DFT results

With r2SCAN + SOC + Boltzmann transport with a constant mean free path, we obtain for Pt5HgP (space group P4/mmm) (r2SCAN structure) (remark: the same calculation in r2SCAN missed its lab check; a component's sign depends on the scattering that is assumed) an ordinary Hall effect (OHE) coefficient in a weak a-axis magnetic field at 295 K (negative for electrons) of 5.25 ×10⁻¹⁰ m³/C, an initial slope dρ_H/dB of the ordinary Hall resistivity at 295 K for B ∥ c (negative if electron-like) of 2.73 ×10⁻¹⁰ m³/C and an orientationally averaged weak-field ordinary Hall coefficient at 295 K of 4.41 ×10⁻¹⁰ m³/C. With ωB97M-V//r2SCAN+rVV10, we obtain for the reaction La* + 3 Cl* + TMEDA(g) → La vacancy + LaCl3(TMEDA)(g) (TMEDA = tetramethylethylenediamine) at a top La atom (originally bonded to 8 Cl) on LaCl3(10-10) (1.96 nm² cell) (remark: not checked against measurements) an overall reaction energy per removed atom of 3.11 eV.